DFT results

crystal; space group; method; incompressibility [GPa]
In2PSb; P-4m2; DFT-PBE; 47
Pt2CoNi; P2/m; SevenNet-l3i5 (machine-learned potential); 246
GeHgTe2; R-3m; PET-MAD-S 1.6 (machine-learned potential); 49
CdSnSi2O7; C2; SevenNet-0 (machine-learned potential); 143